DFT results

## ZnO [I4cm, no. 108], (110) face, thickness t = 13.5 Å
HSE06 results
IP: 6.8 eV
experimental value: ZnO (P63mc): ionisation energy 7.82 eV (photoemission threshold)

## AlIn$_{2}$As$_{3}$ [C222$_{1}$, no. 20], (110) face, thickness t = 11.3 Å
PBEsol results
IP: 4.7 eV

## AlGaBaTe$_{4}$, (100) surface slab, thickness ≈ 8 Å, indices referred to the ordered cell, S substituted for the outermost Te
PBEsol+D3 results
IP: 5.5 eV

## GaHgSbTe [R3m, no. 160], (11-20) face, thickness t = 6.6 Å
HSE06 results
IP: 5.3 eV

## AuLiS$_{2}$ [C2/m, no. 12], (010) face, thickness t = 12.4 Å
PBEsol results
IP: 4.7 eV

## MoCu$_{2}$Se$_{4}$ [I-42m, no. 121], 2D sheet, 2-layer-thick film
HSE06 results
IP: 5.9 eV

## melilite-type CuBa$_{2}$Ge$_{2}$O$_{7}$, (100) face, thickness t = 4.2 Å
HISS results
IP: 6.7 eV

## CdCs$_{2}$AsH [P2$_{1}$/m, no. 11], (100) face, thickness t = 21.7 Å
HLE17 results
IP: 2.7 eV

## Zr$_{3}$Sr$_{2}$O$_{8}$ [C2/m, no. 12], (110) face, thickness t = 5.6 Å
PBEsol results
IP: 5.5 eV

## CaSr$_{4}$O$_{5}$ [I4/m, no. 87], (110) face, thickness t = 16.9 Å
HSE06 results
IP: 4.2 eV

## ZrSrSe$_{3}$ [Pnma, no. 62], (010) face, thickness t = 7.9 Å
N12 results
IP: 5.1 eV

## Al$_{2}$In$_{2}$P$_{3}$As [P3m1, no. 156], (11-20) face, thickness t = 10.1 Å
mBEEF results
IP: 5.8 eV

## OsRb$_{2}$Cl$_{4}$Br$_{2}$ [I4/mmm, no. 139], (100) face, thickness t = 10.7 Å
r²SCAN results
IP: 5.6 eV

## BaSn2Te3 [P-1], (010) surface, 14.0 Å film
PBEsol results
IP: 5.3 eV

## In2CrTeO8 [Cmmm], (010) surface, 3.4 Å film
r2SCAN+rVV10 results
IP: 6.4 eV

## SrGeF [R-3m, no. 166], (11-20) face, thickness t = 4.1 Å
MS0 results
IP: 3.4 eV

## Bi$_{2}$ZnCaBa [Cmc2$_{1}$, no. 36], (100) face, thickness t = 7.1 Å
PBEsol results
IP: 3.5 eV

## GaCd$_{2}$CuS$_{4}$ [Cm, no. 8], (010) face, thickness t = 9.7 Å
r²SCAN results
IP: 5.1 eV

## TlNa$_{4}$I$_{5}$ [Immm, no. 71], (100) face, thickness t = 9.1 Å
WC results
IP: 4.9 eV

## Y2OBr2 [C2/m], sheet, 1 layer
HSE06+D3(BJ) results
remark: doubtful: this k-mesh is coarse for a metal
IP: 4.4 eV

## LuHOSe [P2$_{1}$/m, no. 11], (010) face, thickness t = 5.8 Å
TASK results
IP: 4.9 eV

## scheelite-type VLuO$_{4}$ [I4$_{1}$/a, no. 88], (101) face, thickness t = 9.0 Å
r²SCAN results
IP: 6.4 eV

## NaF3 [R-3m], (11-20) surface, 5.6 Å film
r²SCAN results
IP: 8.2 eV

## SnAu$_{2}$SrS$_{4}$ [I222, no. 23], (010) face, thickness t = 7.6 Å
HSE06 results
IP: 6.3 eV

## TaInBaO$_{5}$ [C2/c, no. 15], (110) face, thickness t = 11.0 Å
r²SCAN results
IP: 5.5 eV

## scheelite-type MoCaO$_{4}$, (001) face, thickness t = 11.3 Å
PBEsol results
IP: 7.4 eV

## PtLaSbO$_{6}$ [P312, no. 149], (11-20) face, thickness t = 5.3 Å
PBEsol results
IP: 6.2 eV

## α-V2O5 [Pmmn], (100) surface, 5.3 Å film
vdW-DF3-opt2 results
IP: 8.5 eV

## BiLiF$_{4}$ [I4$_{1}$/a, no. 88], (101) face, thickness t = 4.8 Å
PBEsol results
IP: 7.2 eV

## CsBr [P6$_{3}$/mmc, no. 194], (10-10) face, thickness t = 12.9 Å
HSE12 results
IP: 5.7 eV
experimental value: CsBr (Pm-3m): ionisation energy 7.29 eV (photoelectric threshold)

## TaNa$_{2}$CsS$_{4}$ [I-42m, no. 121], (100) face, thickness t = 7.2 Å
TM results
IP: 5.7 eV

## CoC$_{4}$N$_{2}$H$_{4}$Cl$_{2}$ [Cmmm, no. 65], 2D sheet, 2-layer-thick film
r²SCAN results
IP: 5.3 eV